{"formula": "BaLuP2O8", "sg": "P-3m1", "case": "-1% equibiaxial strain in (0001)", "xc": "r2SCAN", "mean density of states in a window of roughly ±0.4 eV centred on EF [states/eV per atom]": 0.770, "strain-induced change in total energy [meV atom⁻¹]": 1.480, "average in-plane stress (σxx + σyy)/2 (tensile > 0) [GPa]": -1.568}
{"formula": "NbV3Se6Te2", "sg": "P3m1", "case": "same cell size and shape as NbZr3Se6Te2", "xc": "optPBE-vdW", "mean density of states in a window of roughly ±0.4 eV centred on EF [states/eV per atom]": 0.602, "spin polarization P close to the Fermi level [%]": 21.50, "highest spin magnetic moment among all atomic sites [Bohr magnetons]": 1.273}
{"formula": "PtRhNiAl3", "sg": "P4mm", "xc": "AM05", "mean density of states in a window of roughly ±0.4 eV centred on EF [states/eV per atom]": 0.401}
{"formula": "SrLaZn2Si2", "sg": "P-3m1", "xc": "PBEsol", "mean density of states in a window of roughly ±0.4 eV centred on EF [states/eV per atom]": 0.402}
{"formula": "Zr4HfAlN6", "sg": "C2/m", "case": "+1% equibiaxial strain in (001)", "xc": "MVS", "mean density of states in a window of roughly ±0.4 eV centred on EF [states/eV per atom]": 0.251}
{"formula": "Rh5Co", "sg": "P4/mmm", "case": "uniaxial strain ∥ [001]: -2%", "xc": "r2SCAN", "mean density of states in a window of roughly ±0.4 eV centred on EF [states/eV per atom]": 1.224, "highest spin magnetic moment among all atomic sites [Bohr magnetons]": 2.085}
{"formula": "Mo7Co6", "sg": "R-3m", "case": "uniaxial strain ∥ [1-100]: +1.5%", "xc": "r2SCAN", "mean density of states in a window of roughly ±0.4 eV centred on EF [states/eV per atom]": 0.973, "strain-induced change in total energy [meV atom⁻¹]": 2.664, "axial stress under uniaxial loading (tensile positive) [GPa]": 4.381}
{"formula": "Sn3S2Se2Te2", "sg": "P3m1", "case": "P3m1 order with 33% unlike pairs", "xc": "r²SCAN+D3(BJ)", "mean density of states in a window of roughly ±0.4 eV centred on EF [states/eV per atom]": 0.232}
{"formula": "ZrIrSi", "sg": "Pnma", "xc": "LDA", "mean density of states in a window of roughly ±0.4 eV centred on EF [states/eV per atom]": 0.541}
{"formula": "TaTiPt10", "sg": "C2/m", "xc": "BEEF-vdW", "mean density of states in a window of roughly ±0.4 eV centred on EF [states/eV per atom]": 0.783}
{"formula": "IrIn2", "sg": "Fddd", "case": "-1.5% uniaxial strain along [100]", "xc": "HSE06", "mean density of states in a window of roughly ±0.4 eV centred on EF [states/eV per atom]": 0.393, "strain-induced change in total energy [meV atom⁻¹]": 2.063, "axial stress under uniaxial loading (tensile positive) [GPa]": -2.158}
{"formula": "WTiSe3Te", "sg": "P-3m1", "xc": "rev-vdW-DF2", "mean density of states in a window of roughly ±0.4 eV centred on EF [states/eV per atom]": 0.328}
{"formula": "Zr5Al3C", "sg": "P63/mcm", "xc": "BEEF-vdW", "mean density of states in a window of roughly ±0.4 eV centred on EF [states/eV per atom]": 0.782}
{"formula": "Sn2Re2S3Te5", "sg": "P3m1", "xc": "mBEEF", "mean density of states in a window of roughly ±0.4 eV centred on EF [states/eV per atom]": 0.681}
{"formula": "HfMo2CrN4", "sg": "P3m1", "xc": "PBEsol", "mean density of states in a window of roughly ±0.4 eV centred on EF [states/eV per atom]": 0.480, "spin polarization P close to the Fermi level [%]": 15.78, "highest spin magnetic moment among all atomic sites [Bohr magnetons]": 1.330}
{"formula": "Ag8In3Sn", "sg": "R3m", "case": "uniaxial strain ∥ [0001]: +1%", "xc": "r2SCAN", "mean density of states in a window of roughly ±0.4 eV centred on EF [states/eV per atom]": 0.330, "strain-induced change in total energy [meV atom⁻¹]": 0.361, "axial stress under uniaxial loading (tensile positive) [GPa]": 0.702}